We ran r2SCAN meta-GGA on the (221) surface of MnRh3 [Pm-3m] and found that its surface energy is 2.24 J/m^2. We ran r2SCAN+rVV10 on BaY2Se4 [Pnma] and found that its net spin moment is 0.00 μB per atom. When ordered ZnSn0.5Ge0.5P2 [I-4] is calculated with r2SCAN+rVV10, the K0 is 81 GPa. When the Nb4SiC3 MAX phase(10-11) surface is calculated with r2SCAN+rVV10, the surface energy is 2.41 J/m^2.